Simulation summary

| Compound | Space group | System | Functional | Remark | Result |
|---|---|---|---|---|---|
| Cd3ZnS3Te | P3m1 | Ga substituting for Zn, 1 in 4 | HSEsol | - | computed HOMO-LUMO energy gap ΔE_HL 0.000 eV |
| ordered GeSe0.5Te0.5 | R3m | Br_Te defect, 1/7 substitution | DFT (PBEsol) | - | computed HOMO-LUMO energy gap ΔE_HL 0.000 eV |
| CuAuF5 | C2/c | Cr substituting for Cu, 1 in 4 | DFT-LDA | doubtful: the moment doesn't fit the electron count, so bands are partly filled on this k-mesh | computed HOMO-LUMO energy gap ΔE_HL 0.000 eV |
| Pb3Sn2S2Se3 | R3m | Te substituting for S (next to 6 Pb), 1 in 8 | DFT (PBEsol) | - | computed HOMO-LUMO energy gap ΔE_HL 0.000 eV; computed largest energy gap near the Fermi level 0.238 eV |
| pyrite-type palladium pernitride | Pa-3 | Zr_Pd defect, 1/16 substitution | M06-SX | - | computed HOMO-LUMO energy gap ΔE_HL 0.000 eV |
| Ag2 Be1 Se4 Sn1 | I-42m | Bi_Sn defect, 1/4 substitution | revTPSS | - | computed HOMO-LUMO energy gap ΔE_HL 0.000 eV |
| M-fergusonite lutetium niobate | - | Dy_Lu defect, x_Dy = 25% | DSH | - | computed HOMO-LUMO energy gap ΔE_HL 6.207 eV; net spin magnetic moment per cell 5 μB; largest single-site spin moment (m_max) 4.917 μB |
| Sb2 Se2 Te1 | R3m | Re_Sb defect (next to 6 Se), x_Re = 25% | DFT (PBEsol) | - | computed HOMO-LUMO energy gap ΔE_HL 0.000 eV |